Q: What does r2SCAN + T-matrix and Boltzmann transport give for Ni_i in zinc-blende BN (neutral, 1e20 defects/cm³, 300 K, relaxation-time approximation) (remark: this method missed its lab check; rough, as a distortion around the defect is nearly unstable)?
A: The phonon frequency f_50 at 50% of the accumulated κph is 13 THz and the phonon mean free path at 50% cumulative thermal conductivity is 45 nm.

Task: estimate the HISS result for W_Ga + H near the interface of amorphous SiO2 on amorphous InGaZnO4 (6.1 Å into the amorphous InGaZnO4 from interface 1) (remark: one site in one model; the glass itself may hold the carrier; the passivant doesn't stay bonded at the defect; includes a wider rearrangement of the stack; an unsure charge correction; the same calculation in HSE06 missed its lab check).
Answer: (+4/+3) charge transition level above the VBM of amorphous InGaZnO4 2.80 eV and (+3/+2) charge transition level above the VBM of amorphous InGaZnO4 3.55 eV

Q: What does DD-PBE0 on HSE06 geometries give for an In_Si-Fe_i pair in diamond cubic Si [Fd-3m, cubic] (charge 0, spin 3/2, about C2v symmetry, nucleus: Si with 4 Si at 2.34 to 2.36 Å, 4.57 Å from the atom with the most spin, mean of 4 alike) (remark: the isotropic part lacks core polarization)?
A: The isotropic hyperfine constant a(²⁹Si) is -4.89 MHz and the ²⁹Si anisotropic HFCC A_aniso (A∥ = A_iso + 2A_aniso) is -0.68 MHz.

Task: estimate the HSE06-D3(BJ)//r2SCAN+rVV10 result for the reaction APTES → SiC9H23NO3(H)* (in which the surface's O-H bond parts, with what it took from the surface in brackets; APTES = (3-aminopropyl)triethoxysilane) on non-crystalline SiO2 with 4.1 surface OH groups per square nanometer (1.45 nm² cell) (remark: not checked against measurements; one patch of a glass that a learned potential made; the slab has a lower form).
Answer: final-state energy with products adsorbed, relative to reactants at infinite separation -2.03 eV